First-principles data

Compound; Case; Functional; Remark; Result
reaction HI* → H* + I* on Ru(0001) precovered with 1.3 dmpd per nm²; 1.59 nm² cell, dmpd: 2,4-dimethylpentadienyl; harmonic transition-state theory on RPBE//rev-vdW-DF2; "an adsorbed state may be short-lived; the saddle is mainly another motion than the bond's breaking"; "base-10 logarithm of the forward reaction rate constant in s⁻¹ at 200 °C 10.7; base-10 logarithm of the forward reaction rate constant in s⁻¹ at 300 °C 11.1; base-10 logarithm of the forward reaction rate constant in s⁻¹ at 400 °C 11.3"
clean anatase TiO2(101); band of the Mo-O stretch of O bonded to Mo and Ti (one mode per cell) at the reacting site after the step MoO2Cl2 → MoO2Cl* + Cl*, A_cell = 1.2 nm²; r2SCAN+rVV10; "not checked against measurements; the product may have lower forms"; IR band intensity per simulation cell (electric field along the surface normal) 47 km/mol